Computed values

Task: estimate the r2SCAN+rVV10 result for HfO₂(100) [Pca2₁] with a TiRu(100) [Pm-3m] overlayer (remark: this method failed a lab check: work of separation).
Answer: work of separation (WoS) 2.41 J m-2

Task: estimate the r2SCAN+rVV10 with dielectric-dependent hybrid r2SCAN band edges result for I-42d CuAlS2(110) on F-43m GaP(110) (remark: not checked against measurements).
Answer: valence band offset (film relative to the substrate) -0.61 eV and conduction band offset (film relative to the substrate) 0.52 eV

Task: estimate the r2SCAN result for CoZn in contact with ZrO₂ (remark: a learned potential made the glass; this method failed a lab check: effective work function on HfO₂).
Answer: effective work function 3.828 eV

Q: What does r2SCAN+rVV10 with HSE06 band edges give for BP(110) [F-43m] with a NbIr₃(110) [Pm-3m] overlayer (remark: this method failed a lab check: a barrier's change between two metals on one substrate)?
A: The n-SBH is 1.28 eV and the p-SBH is 0.68 eV.

Task: estimate the r2SCAN+rVV10 with HSE06 band edges result for SrCuAs(0001) [P6₃/mmc] with a TiGe₂(010) [Fddd] overlayer (remark: this method failed a lab check: a barrier's change between two metals on one substrate).
Answer: n-SBH 0.80 eV and p-SBH -0.27 eV

Q: What does HSE06+SOC give for the Mg0.625Zn0.375S/ZnS heterojunction, coherently strained to (001)-oriented Mg0.625Zn0.375S?
A: The conduction band offset (second layer relative to the first layer) is -0.153 eV, the valence band offset (first layer relative to the second layer) is -0.698 eV, the calculated energy gap of the first layer is 3.982 eV and the calculated energy gap of the second layer is 3.131 eV.

Task: estimate the a dielectric-dependent hybrid+SOC result for KTaO3/Sr0.5Pb0.5Zr0.25Ti0.75O3 on KTaO3(001).
Answer: valence band offset (first layer relative to the second layer) -1.090 eV, calculated energy gap of the first layer 3.775 eV and calculated energy gap of the second layer 2.647 eV

Q: What does r2SCAN+rVV10 give for HgF₂(100) [Fm-3m] with a SnO(001) [P4/nmm] overlayer?
A: The work of separation (WoS) is 2.05 J m-2, the d_min (film–substrate) is 2.11 Å and the interface dipole Δ is -2.56 eV.

Task: estimate the r2SCAN+rVV10 with HSE06 band edges result for BaTe(100) [Fm-3m] with a MoSi₂(001) [I4/mmm] overlayer (remark: this method failed a lab check: a barrier's change between two metals on one substrate).
Answer: n-SBH 0.80 eV and p-SBH 1.25 eV

Task: estimate the r2SCAN+rVV10 with HSE06 band edges result for P63/mmc InSe(0001) on Pbam Pb3O4(110).
Answer: valence band offset (film relative to the substrate) -0.03 eV and conduction band offset (film relative to the substrate) -0.65 eV

Task: estimate the HSE06 result for Ge→As substitution at the PdGe(001)/Ge(111) junction interface (areal density 1.2 × 10¹⁴ cm⁻²) (remark: an idealized interface; the same calculation in r2SCAN failed its lab check).
Answer: energy of the substitutional solute deep inside the Ge region, relative to the primary interface site 1.01 eV, substitutional impurity energy in the third atomic plane of germanium, referenced to the principal interface site 0.56 eV, relative energy when substituting for Ge in the first PdGe atomic layer (main interface site = 0) 0.00 eV and energy at the Ge site in bulk PdGe relative to the main interface site 0.60 eV

Q: What does r2SCAN+rVV10 give for Cr(110) on VC(110) (rock salt structure)?
A: The interlayer distance at the interface is 1.47 Å.

Task: estimate the r2SCAN+rVV10 result for a Ca(111) coating on ReB₂(10−10).
Answer: interfacial cleavage energy 2.92 J m-2, work of adhesion (capped at twice the metal surface energy) 1.12 J m-2, contact angle (CA) 0 ° and interlayer distance at the interface 2.22 Å

Q: What does r2SCAN give for InGaP₂(110) with a Cu overlayer?
A: The interfacial energy is 1.00 J m-2.

Task: estimate the r2SCAN result for crystalline Ag on amorphous HfO2 with 2 O/nm² between them (remark: a learned potential made the glass; this method failed its lab check).
Answer: effective work function 5.382 eV

Q: What does r2SCAN give for amorphous SiO₂/largely crystalline HfO₂ with a mixed oxide layer of 50% Ag and 50% Sn (remark: a learned potential made the glass)?
A: The Vth shift is -0.548 V, the thickness increase is 2.334 Å and the energy per cation relative to the crystalline oxide is 0.384 eV.